First-principles data

rev-vdW-DF2 predicts that the band of the Hf-Cl stretch of Cl bonded to Hf (the lower in wavenumber of 2 such; one mode per cell) at the reacting site after the step N-H* + HfCl4 → N-HfCl3* + HCl on fully passivated Si(100)-2×1 with one NH$_2$ on each dimer atom along one side of the row and one H on each along the other (cell covering 1.2 square nanometres) (remark: the product may have lower forms; less sure, as it couples to atoms that were held) has a harmonic wavenumber of 298 cm-1.
rev-vdW-DF2 gives the reaction Mo(CH2CHCH2)Cp(CO)2* + O* → Mo(CH2CHCH)Cp(CO)2* + OH* on Mo(110) precovered with 4.6 O per nm² (1.75 nm² of surface per periodic cell) a C-H distance in the transition state (breaking bond) of 1.54 Å, a H-O distance in the transition state (forming bond) of 1.17 Å, a magnitude of the transition state's imaginary frequency (rigid slab) of 1220 cm-1, a net Bader charge on the adsorbate in the transition state of -3.45 e and a zero-point correction to the forward barrier of -0.14 eV.
r²SCAN gives C trapped at a vacancy of Si in nickel disilicide [Fm$\bar{3}$m, cubic] (C next to 4 Si, one Ni atom moved from its own site to a site of Si, including the vacancy's formation, C taken from diamond, removed Si referred to the pure element) (remark: not checked against measurements) a solution energy (without zero-point energy) of 3.02 eV.
RPBE//r2SCAN+rVV10 predicts that the etch step CHF3(g) → CHF2 (on 1 As) + F (on 1 Ga) (CHF3 breaking its C-F bond) on bare GaAs(110) (1.35 nm² cell) (remark: not checked against measurements) has an activation barrier (from the adsorbed state) of 1.61 eV, a transition-state energy (relative to the separated reactants) of 1.71 eV, a reverse barrier of 1.77 eV and an overall barrier (largest rise from any state to a later one) of 1.71 eV.
rev-vdW-DF2 gives an ordered monolayer of the carboxylic acid C11H5F17O2 (R-COOH → RCOO* + H*, R = 1H,1H,2H,2H-perfluorodecyl, H* on a surface anion) on clean monoclinic ZrO$_2$(001) (1.86 molecules/nm², 1 per cell) (remark: this kind of calculation missed its lab check; such tilts were far too large; includes a rearrangement of the surface) a tilt of the tails from the surface normal of 64 degrees.
LAK on r2SCAN geometries predicts that an O atom (bonded to 4 Zn; 2.62 Å from the defect) at an O vacancy holding one H (charge -1; as H on metal; the missing O was bonded to 1 Ga and 3 Zn; nearest metals Zn at 1.7 Å, Ga at 1.7 Å, Zn at 1.8 Å, Zn at 2.1 Å and Zn at 3.7 Å) in amorphous ternary oxide containing gallium and zinc in a mole ratio of 1 to 1 (remark: such values missed their lab check; a learned potential made the glass; it may ionize in a larger cell; metals trap two of the electrons; the sign means little, as η is near 1) has a quadrupole coupling C_Q of ¹⁷O of 2.14 MHz.
PBE0-D3(BJ)/SMD//B3LYP-D4 gives HF$_2$⁻-mediated Sn–O bond scission in the SnO$_2$ model cluster SnF$_3$-OSn(OH)$_3$ in water (3 additional explicit water molecules, 1 M etchant, pathway in which the metal first binds the incoming group) (remark: this method missed its lab check; includes the metal's uptake of water; the metal may hold too few waters; forms with a further bridge, which can be much lower, were left out) a Gibbs energy of the product complex relative to the separated reactants (25 °C) of -179.6 kJ/mol.
HSE06 on r2SCAN+rVV10 geometries predicts that polar orthorhombic (Pca21) Hf$_{0.5}$Zr$_{0.5}$O$_2$ with Sr on 6.25% of the cation sites and compensating vacancies on 3.12% of the O sites ((001) layer under equibiaxial strain of +2%, one Hf$_{15}$Zr$_{15}$Sr$_2$O$_{62}$ special quasi-random cell, domain-wall-free switching through Pbcm with oxygen displaced across the cation layers) (remark: not checked against measurements) has a switching barrier of 164.5 meV per formula unit.